Calculated properties

According to HISS, the (110) facet of yttrium indium nitride Y₂InN (space group Cmcm) (10.3 Å thick layer) has a calculated energy band gap of 0.00 eV.
According to r²SCAN, neutral interstitial O (Oᵢ) in intermetallic Hf₂CrIn (space group P4/mmm) (32-atom simulation cell, with respect to the elemental phases) has an E_f of -2.24 eV.
According to r2SCAN+D3(BJ), the (001) facet of lutetium zirconium oxide Lu₂ZrO₅ (space group Cmcm) (5.4 Å thick layer) has a surface energy σ of 1.72 J m-2.
According to r²SCAN, the (100) facet of intermetallic HfAuAg (space group P4/nmm) (5.1 Å thick layer) has an average distance from each atom to its closest neighbor of 2.799 angstrom, a distance between the top and bottom atomic planes of the slab of 3.549 angstrom and a minimum interatomic distance of 2.741 angstrom.